1. W-Rh compound W3Rh5 (space group Amm2), point defect Nb_{W} (site 1 of 3), 1 in 12: HSE06 hybrid DFT ΔE_sub -0.96 eV
2. Ta-Sn compound Ta3Sn (space group Pm-3n), point defect Ni_{Sn}, 1 in 8: PET-OMat-S (machine-learned potential) ΔE_sub 0.44 eV
3. Sr3Lu4O9 (space group R3), Zr substituting for Lu (site 3 of 4), 1 in 8: WC (remark: doubtful: it includes the strain energy of another functional's geometry) ΔE_sub 1.21 eV
4. ZrTi2Al5 (space group I4/mmm), Ge substituting for Al (next to 8 Al and 4 Zr), 1 in 25: HSE06 hybrid DFT (remark: doubtful: it includes the strain energy of another functional's geometry) ΔE_sub 0.12 eV
5. vanadium nitride V4N3 (space group I4/mmm), point defect Fe_{V} (5-fold site), 1 in 20: r2SCAN meta-GGA (remark: doubtful) ΔE_sub 1.95 eV
6. Ti-W-Mo-Co compound TiWMo2Co12 (space group P-6m2), point defect Ta_{Mo}, 1 in 6: r2SCAN meta-GGA ΔE_sub -0.85 eV
7. calcium rhodium arsenide CaRh6As4 (space group P-6m2), point defect Zn_{As} (9-fold site), 1 in 12: r²SCAN+SOC (remark: doubtful: it includes the strain energy of another functional's geometry) ΔE_sub 0.82 eV
8. La3B2N4 (space group Immm), point defect O_{N}, 1 in 16: r2SCAN meta-GGA ΔE_sub -2.80 eV
9. beryllium lanthanum aluminum sulfide BeLa3AlS7 (space group P63), point defect Ge_{Al}, 1 in 4: mBEEF (remark: doubtful: it includes the strain energy of another functional's geometry) ΔE_sub 3.15 eV
10. monoclinic lanthanum tantalate, point defect Sn_{Ta}, 1 in 4: rMS-RPBEl (remark: doubtful: it includes the strain energy of another functional's geometry) ΔE_sub 6.63 eV
11. ScCu4Al (space group F-43m), Ga substituting for Al, 1 in 4: r2SCAN meta-GGA ΔE_sub 0.15 eV
12. FeAl6 (space group Cmcm), Sc substituting for Al (site 2 of 3), 1 in 24: MACE-MPA-0 (machine-learned potential) ΔE_sub -0.47 eV
13. hafnium zirconium tantalum sulfide Hf2ZrTaS8 (space group P2/m), point defect Bi_{Hf} (site 1 of 2), 1 in 4: HSE06+D3(BJ) ΔE_sub 5.52 eV
14. Ca-Ag-Ga-Al compound Ca2AgGa3Al4 (space group C222), point defect Si_{Ga} (4-fold site), 1 in 9: HSE06 hybrid DFT ΔE_sub 0.39 eV
15. Mg2SnSiN4 (space group I-42m), point defect In_{Si}, 1 in 5: r2SCAN meta-GGA ΔE_sub 5.22 eV
16. lanthanum chromium aluminum sulfide La3CrAlS7 (space group P63), point defect Cl_{S} (site 1 of 3), 1 in 14: MACE-MPA-0 (machine-learned potential) ΔE_sub 0.18 eV
17. SnSi2Ge3 (space group P21), point defect Bi_{Sn}, 1 in 4: SevenNet-l3i5 (machine-learned potential) ΔE_sub 0.65 eV
18. Zr5C3Sn2 (space group C2/m), point defect N_{C} (site 2 of 2), 1 in 9: HSE06 hybrid DFT (remark: doubtful: it includes the strain energy of another functional's geometry) ΔE_sub -1.43 eV
19. HfPd3Te7Se (space group P3m1), point defect Pt_{Pd} (site 3 of 3), 1 in 9: MACE-MPA-0 (machine-learned potential) (remark: doubtful: it includes the strain energy of another functional's geometry) ΔE_sub -0.27 eV
20. rock-salt tantalum carbide, point defect Pt_{Ta}, 1 in 16: DFT (PBEsol) ΔE_sub 5.55 eV
21. Sc-Pd-Ni-Cu compound Sc4PdNi2Cu (space group R-3m), point defect Zn_{Pd}, 1 in 4: vdW-DF3-opt1 (remark: doubtful: it includes the strain energy of another functional's geometry) ΔE_sub 1.07 eV
22. Hf5Si3 (space group P63/mcm), Cu substituting for Si, 1 in 12: r2SCAN meta-GGA (remark: doubtful) ΔE_sub 1.86 eV
23. Ni6AuIn4Bi (space group P-6m2), Pb substituting for In (site 2 of 3), 1 in 12: BEEF-vdW ΔE_sub 0.42 eV
24. Ti3Al (trititanium aluminide) (space group P63/mmc), point defect Ag_{Al}, 1 in 6: r2SCAN meta-GGA ΔE_sub 1.78 eV
25. HfTeH2 (space group R3m), point defect As_{Te}, 1 in 16: r²SCAN+rVV10 (remark: doubtful) ΔE_sub 0.70 eV
26. CuBC4N4 (space group P-43m), Br substituting for N, 1 in 16: r2SCAN meta-GGA ΔE_sub 3.38 eV
27. Y-Au-Zn-Ga compound Y2AuZn3Ga4 (space group C222), point defect Al_{Ga} (site 1 of 3), 1 in 12: DFT (PBEsol) ΔE_sub 0.07 eV
28. WP2 (tungsten diphosphide) (space group C2/m), point defect Sn_{P} (8-fold site), 1 in 24: HSE06 hybrid DFT ΔE_sub 1.89 eV
29. lithium lanthanum iron oxide LiLa2FeO6 (space group R-3), point defect Au_{Fe}, 1 in 4: r²SCAN+rVV10 (remark: not the ground state) ΔE_sub 5.11 eV
30. SnGe2Si5 (space group P3m1), point defect P_{Si} (site 4 of 10), 1 in 30: MACE-MPA-0 (machine-learned potential) ΔE_sub 0.11 eV
31. BaVO3Cl (space group Pnma), point defect Se_{Cl}, 1 in 8: r²SCAN+rVV10 (remark: doubtful: it includes the strain energy of another functional's geometry) ΔE_sub 3.59 eV
32. lanthanum indium oxide La5In3O (space group Fmmm), point defect Zn_{In} (9-fold site), 1 in 12: DFT (PBEsol) ΔE_sub 0.72 eV